According to r2SCAN, Si3N4 (space group P63/m) (β-Si3N4-type structure, in tension along [0001], other stresses relaxed) has a distance between the Si-N neighbours that the load stretches most (at 26.2% tensile strain) of 1.953 Å and a distance between the Si-N neighbours that the load stretches most (at 26.9% tensile strain) of 1.953 Å.